Calculated properties

Calculations on LaYRu<sub>2</sub>Co<sub>2</sub>B<sub>4</sub> (C222) with DFT (PBEsol) yield a lowest ω<sub>opt</sub>(Γ) (< 0 if imaginary) of 117.7 1/cm.
With DFT (r2SCAN), we obtain for AgInSe<sub>2</sub> (AISe) (R3m) a lowest ω<sub>opt</sub>(Γ) (< 0 if imaginary) of 29.01 1/cm.
With PET-OMat-S (machine-learned potential), we obtain for full-Heusler ScCo<sub>2</sub>Sn (+3% biaxial strain in the (001) plane, other dimensions held) a lowest ω<sub>opt</sub>(Γ) (< 0 if imaginary) of 161.6 1/cm.
With DFT (PBEsol), we obtain for ilmenite-type zinc tin trioxide (R-3) a lowest ω<sub>opt</sub>(Γ) (< 0 if imaginary) of 113.1 1/cm, a mean clamped-ion dielectric constant of 4.854, a n<sub>avg</sub> (long-wavelength limit, mean over directions) of 2.203 and an optical anisotropy Δn (n<sub>e</sub> − n<sub>o</sub>) of -0.072.
Calculations on Co<sub>4</sub>NiPtGa<sub>6</sub> (I4/mmm) (at 10 GPa) with PET-OMat-S (machine-learned potential) yield a lowest ω<sub>opt</sub>(Γ) (< 0 if imaginary) of 69.28 1/cm.
With DFT (PBEsol), we obtain for Hg<sub>6</sub>SSe<sub>2</sub>Te<sub>3</sub> (Pm) a lowest ω<sub>opt</sub>(Γ) (< 0 if imaginary) of 14.08 1/cm.
With DFT (r2SCAN), we obtain for InAl3Ga3P4Sb3 (Cm) (-3% biaxial strain in the (001) plane) a lowest ω<sub>opt</sub>(Γ) (< 0 if imaginary) of 32.38 1/cm.
Calculations on Ag<sub>2</sub>InAlSe<sub>4</sub> (I-4) with DFT (r2SCAN) yield a lowest ω<sub>opt</sub>(Γ) (< 0 if imaginary) of 25.39 1/cm.
Calculations on LaAgGa2 (R-3m) with vdW-DF2 yield a lowest ω<sub>opt</sub>(Γ) (< 0 if imaginary) of 37.90 1/cm.
With DFT (PBEsol), we obtain for TiAg (Pmma) (-1.2% biaxial strain in the (010) plane) a lowest ω<sub>opt</sub>(Γ) (< 0 if imaginary) of 96.83 1/cm.
With rVV10, we obtain for Hf<sub>2</sub>SnPtSe<sub>8</sub> (P2/m) (+1.2% uniaxial strain along [100]) a lowest ω<sub>opt</sub>(Γ) (< 0 if imaginary) of -55.58 1/cm.
Calculations on Y<sub>2</sub>GeS (I-42d) with DFT (PBEsol) yield a lowest ω<sub>opt</sub>(Γ) (< 0 if imaginary) of 11.42 1/cm.
With HISS, we obtain for Sc<sub>6</sub>AlN<sub>7</sub> (Immm) a lowest ω<sub>opt</sub>(Γ) (< 0 if imaginary) of -95.55 1/cm.
Calculations on Zn2TeSe (Cm) with DFT (PBEsol) yield a lowest ω<sub>opt</sub>(Γ) (< 0 if imaginary) of 35.35 1/cm.
With BEEF-vdW, we obtain for Sc<sub>2</sub>ZnIn (Fm-3m) a lowest ω<sub>opt</sub>(Γ) (< 0 if imaginary) of 123.6 1/cm.
With DFT (PBEsol), we obtain for HfTi<sub>3</sub>O<sub>8</sub> (C222) a lowest ω<sub>opt</sub>(Γ) (< 0 if imaginary) of 76.53 1/cm, a directionally averaged lattice thermal conductivity κ<sub>L</sub> at 300 K of 4.138 W/(m K) and an orientation-averaged phonon thermal conductivity at 300 K for isotopically pure material of 4.142 W/(m K).